{"compound": "BaCrF6", "space_group": "R-3m", "system": "no spin", "method": "SOGGA", "remark": "doubtful: it includes the strain energy of another functional's geometry", "energy difference ΔE relative to the ferromagnetically initialised solution [meV per Cr atom]": 933.0}